Calculated properties

Formula	Case	Functional	Remark	E_seg,min (from a substitutional site in bulk NiSi, negative if bound) [eV]
Co on the Ni site at the (011) twin boundary in MnP-type NiSi	one segregated atom for every 0.66 nm² of boundary	r2SCAN	not checked against measurements	-0.02